[DFT (LDA)] La/Nb co-substituted Pca2₁ HfO2 (La on 6.25% of cation sites, Nb on 6.25% of cation sites), (001) epitaxial film, +2% biaxial strain, alloy modeled by one Hf28La2Nb2O64 SQS (remark: not checked against measurements): lattice constant a = 5.307 Å, lattice constant b = 5.118 Å, lattice constant c = 4.968 Å